Simulation summary

elemental silicon (Si), pair made of substitutional boron and substitutional tellurium (BSi–TeSi), charge 0, spin 1/2, about Cs symmetry, nucleus: Si with 4 Si at 2.36 Å, 4.5 Å from the atom with the most spin by hybrid DFT (HSE06) (remark: the cell is far too small for this state; sensitive to the k-mesh; the isotropic part lacks core polarization) => Si-29 contact hyperfine constant -19.3 MHz, anisotropic ²⁹Si hyperfine constant b (A∥ = a + 2b) 0.12 MHz
4H-carborundum, pair made of phosphorus on the carbon site and vanadium on the silicon site, 4H polytype, charge +1, spin 1/2, on the quasi-cubic site of C and the quasi-cubic site of Si, about Cs symmetry, nucleus: Si with 3 C at 1.86 to 1.87 Å and 1 P at 2.17 Å, 3.76 Å from the atom with the most spin, mean of 2 alike by DD-PBE0 on HSE06 geometries (remark: the isotropic part lacks core polarization) => Si-29 contact hyperfine constant -9.15 MHz, anisotropic ²⁹Si hyperfine constant b (A∥ = a + 2b) -1.13 MHz
β-trisilicon tetranitride (P6_3/m, hexagonal), pair made of a silicon-on-nitrogen antisite defect and titanium on the silicon site (SiN–TiSi), charge 0, spin 1/2, on the N site with 3 Si at a mean 1.73 Å, about Cs symmetry, nucleus: Si with 4 N at 1.72 to 1.73 Å, 3.53 Å from the atom with the most spin, mean of 2 alike by PBEsol on HSE06 geometries (remark: the isotropic part lacks core polarization) => Si-29 contact hyperfine constant -19.9 MHz, anisotropic ²⁹Si hyperfine constant b (A∥ = a + 2b) -0.72 MHz
zinc-blende SiGe (F-43m), Mn on Si's site, an ordered alloy, charge -2, spin 5/2, about Td symmetry, nucleus: Si with 4 Ge at 2.39 to 2.40 Å, 7.88 Å from the atom with the most spin, mean of 12 alike by DD-PBE0 on HSE06 geometries (remark: the isotropic part lacks core polarization) => Si-29 contact hyperfine constant -0.86 MHz, anisotropic ²⁹Si hyperfine constant b (A∥ = a + 2b) -0.15 MHz
alpha-quartz silicon(IV) oxide (P3_221, trigonal), pair made of aluminum on the silicon site and a potassium interstitial defect (Al_Si–K_i), charge +1, spin 1/2, about C1 symmetry, nucleus: Si with 4 O at 1.59 to 1.67 Å, 1.67 Å from the atom with the most spin by r²SCAN on HSE06 geometries (remark: HSE06, which gave the structure, may spread the hole too far; the isotropic part lacks core polarization) => Si-29 contact hyperfine constant 21.9 MHz, anisotropic ²⁹Si hyperfine constant b (A∥ = a + 2b) -0.59 MHz